Simulation summary

Crystal & Symmetry & System & Theory & Remark & Binding energy (of the most stable configuration found, positive if they attract) [eV] \\
\hline
copper & Fm-3m & Ti-S complex formed by replacing two Cu atoms with one Ti and one S, 108 atoms in the defect-free supercell & RPBE on rescaled r2SCAN geometries & the same calculation in r2SCAN missed its lab check on indium's pairs in Cu and Ag & 0.366 \\